Computed values

ZrSSe (space group No. 156) ([11-20] axis strained uniaxially by -1.2%) was studied in GFN1-xTB (tight binding) (remark: doubtful: it relaxed to a cell whose proportions differ from the given one's by over 8%), where its strain-induced change in total energy equals 0.736 meV atom⁻¹ and its uniaxial stress σ (positive in tension) equals -0.859 GPa.
Within PBE, Li2TaNbO6 (space group No. 99) is found to have a shear modulus (VRH average) of 62.04 GPa, a Hill Young's modulus EH of 158.3 GPa, a C11 of 299.1 GPa, a C12 of 46.46 GPa and a C13 of 74.63 GPa.
Within PBEsol, Tl4SnS4 (space group No. 215) is found to have an electron effective mass of 0.37 m₀.
Within rSCAN, LiSbS2 (space group No. 164) (remark: doubtful: it includes the strain energy of another functional's geometry) is found to have a ΔEf of -0.71 eV per atom.
reidite (ZrSiO4) (space group No. 88) (-1% (100) biaxial strain) was studied in PBE0@PBE, where its calculated minimum direct band gap equals 7.244 eV.
BN (space group F-43m) was studied in LDA (remark: doubtful: it includes the strain energy of another functional's geometry), where its relative energy vs. the wurtzite polymorph equals -18.01 meV atom⁻¹.
V2SnSiO8 (space group No. 44) was studied in PBEsol, where its atomic volume equals 9.8 Å3/atom.
Within PBE, Hf3SnO8 (space group No. 25) is found to have a calculated band gap of 2.64 eV.
Within PBEsol, Na2KTlF6 (space group No. 225) is found to have a density of 3.474 g/cc, a mean nearest-neighbour distance of 2.399 Å, a unit-cell parameter a of 9.171 Å and a mean bond length between the Tl site and its 6 nearest neighbours of 2.153 Å.
Within PBEsol, NiAu2AgSn4 (space group No. 10) is found to have a density of states N(E) averaged over approximately EF ± 0.2 eV of 0.364 states/eV per atom.
PbSi5C5Sn (space group No. 8) was studied in PBE, where its ΔEf equals 0.42 eV per atom.
C (space group No. 166) (ε_biax = +1.6% in the (0001) plane, all other strains zero) was studied in rev-vdW-DF2, where its mean nearest-neighbour distance equals 1.446 Å, its smallest first-neighbour distance of carbon equals 1.446 Å and its largest C–ligand distance in the first coordination shell equals 1.446 Å.